First-principles data

## triclinic O₂₄P₆SnV₅ (space group P1)
r2SCAN+U results
electrons per atom (filled shells, Sn 5s): 0.6
band centre from the Fermi level (filled shells, Sn 5s): -10.43 eV
electrons per atom (filled shells, Sn 5p): 0.9
band centre from the Fermi level (filled shells, Sn 5p): -7.89 eV
electrons per atom (filled shells, V 3d): 3.1
band centre from the Fermi level (filled shells, V 3d): -2.25 eV

## tetragonal lanthanum manganese aluminum oxide (La₂MnAlO₆) (space group P4/mmm)
r2SCAN+U results
electrons per atom (filled shells, Al 3p): 0.6
band centre from the Fermi level (filled shells, Al 3p): -6.26 eV
electrons per atom (filled shells, O 2p): 5.0
band centre from the Fermi level (filled shells, O 2p): -4.67 eV